bare TiN(100), tricarbonyl(trimethylenemethane)ruthenium adsorbed on a full inhibitor layer of p-toluidine (bound by toluidine → C7H8N* + ½ H2; 5.6 per nm²), less one molecule per cell,, 1.78 nm² cell, gas at 10 Pa | transition-state theory on rev-vdW-DF2//r2SCAN+rVV10 (remark: not checked against measurements; its electronic state is in doubt; with estimated vibrations) | log10 of the equilibrium fractional coverage by the intact molecule, ignoring reactions (250 °C) -10.4
a-HfO2 with a surface OH coverage of 6.7 per nm², reaction O-H* + Si(nPr)Cl3 → O-Si(nPr)Cl2* + HCl (Si(nPr)Cl3 = trichloro(propyl)silane), 1.19 nm² cell | rev-vdW-DF2//r2SCAN+rVV10 (remark: r2SCAN+rVV10 missed its lab check on barriers; a higher saddle may lie on the way; includes a rearrangement of the surface; one patch of a glass that a learned potential made; other bonds change too; the saddle may be that of another motion) | activation barrier (from the adsorbed state) 0.36 eV
a-SiO2 with a surface OH coverage of 4.1 per nm², Si(NCO)4 adsorbed on a full inhibitor layer of (dimethylamino)trimethylsilane (bound by SiMe3(NMe2) + H* → SiC3H9* + C2H7N; 2.8 per nm²), 1.45 nm² cell, gas at 10 Pa | transition-state theory on ωB97M-V//r2SCAN+rVV10 (remark: not checked against measurements; one patch of a glass that a learned potential made; the slab has a lower form; with estimated vibrations) | log10 of the equilibrium fractional coverage by the intact molecule, ignoring reactions (250 °C) -6.2